DFT results

Task: estimate the r2SCAN+rVV10 result for the etch step (*O)2ZrF2 + HF(g) + H2O(g) → (*O)ZrF3···*OH + H2O(g) (HF adding across the Zr-O back bond, with H2O as the proton's relay; once the site has reacted with 1 HF; Zr in place of the reacting Si atom; the site also has a dative bond to *OH) on α-cristobalite SiO2(101) with 4.9 single silanols per nm² (1.63 nm² cell).
Answer: zero-point energy difference, transition state minus isolated reactants 0.16 eV and zero-point energy correction to the reaction energy from separated reactants to separated products 0.10 eV

Q: What does r2SCAN+rVV10 give for the reaction MoOF3* + H2 → MoHOF2* + HF on a-TiO2 (4.1 OH/nm²) bearing O-MoOF3* from O-H* + MoOF4 → O-MoOF3* + HF (surface cell area 1.46 nm²) (remark: one patch of a glass that a learned potential made)?
A: The zero-point energy of the transition state less that of the separated reactants is 0.11 eV.

Q: What does r2SCAN+rVV10 give for the reaction Si-O + NH3 → Si-NH2 + H-O of one molecule with one Si-O bond in amorphous Si2N2O (at one 1.61 Å bond picked as typical, with the attacked Si bonded to 3 O and 1 N, and the leaving O to 2 Si at an angle of 122° to the bond) (remark: a learned potential made the glass; the attacked bond doesn't fully break)?
A: The zero-point vibrational energy (ZPVE) correction to the saddle-point energy relative to the free molecule and the gas-free glass is 0.04 eV.

Q: What does r2SCAN+rVV10 give for the reaction Si-C + H2 → Si-H + H-C of one molecule with one Si-C bond in SiCO glass without hydrogen (carbon content 9 at.%, represented by Si42C10O64) (at one 1.98 Å bond picked for a low transition state and for a low product, with the attacked Si bonded to 3 O and 1 C, and the leaving C to 4 Si at angles of 108°, 108° and 120° to the bond) (remark: the glass is a bond-switching model; other bonds change too)?
A: The zero-point vibrational energy (ZPVE) correction to the saddle-point energy relative to the free molecule and the gas-free glass is 0.16 eV.

Task: estimate the r2SCAN+rVV10 result for the reaction Si-Si + HCl → Si-Cl + H-Si of one molecule with one Si-Si bond in amorphous Si40C44H60 (SiC:H, [H] = 42 at.%) (attack on one representative Si center with 1 H, 2 C and 1 Si neighbors, breaking its 2.39 Å bond to Si with 2 C and 2 Si neighbors at 95°, 115° and 130° to that bond) (remark: the glass is a bond-switching model; the highest of 2 saddles).
Answer: zero-point vibrational energy (ZPVE) correction to the saddle-point energy relative to the free molecule and the gas-free glass -0.02 eV

Q: What does r2SCAN+rVV10 give for the reaction B-O + HCl → B-Cl + H-O of one molecule with one B-O bond in borophosphosilicate glass with three B and two P to 14 Si (modelled as Si28B6P4O75) (at one 1.35 Å bond picked for a low product, with the attacked B bonded to 3 O, and the leaving O to 1 B and 1 Si at an angle of 134° to the bond) (remark: the glass is a bond-switching model; the attacked bond doesn't fully break)?
A: The zero-point vibrational energy (ZPVE) correction to the saddle-point energy relative to the free molecule and the gas-free glass is 0.08 eV and the zero-point vibrational energy correction to the reaction energy (isolated molecule and bare glass as reactants) is 0.09 eV.

Task: estimate the r2SCAN+rVV10 result for the reaction P-O + HCl → P-Cl + H-O of one molecule with one P-O bond in phosphosilicate glass with one P to eight Si (modelled as Si32P4O74) (at one 1.57 Å bond picked as typical, with the attacked P bonded to 4 O, and the leaving O to 1 P and 1 Si at an angle of 134° to the bond) (remark: the glass is a bond-switching model; rough, as the saddle's unstable mode wasn't resolved).
Answer: zero-point vibrational energy (ZPVE) correction to the saddle-point energy relative to the free molecule and the gas-free glass 0.11 eV

Q: What does r2SCAN+rVV10 give for the reaction Si-N + HF → Si-F + H-N of one molecule with one Si-N bond in Si40O40N18C10H14 model of amorphous SiOCN with 11 at.% hydrogen (at one 1.73 Å bond between the attacked Si (bonded to 2 O, 1 N, 1 C) and the leaving N (bonded to 3 Si, at 107° and 135° to the bond), selected for its low transition state) (remark: the glass is a bond-switching model; the highest of 2 saddles; rough, as the saddle's unstable mode wasn't resolved; the attacked bond doesn't fully break)?
A: The zero-point vibrational energy (ZPVE) correction to the saddle-point energy relative to the free molecule and the gas-free glass is 0.11 eV.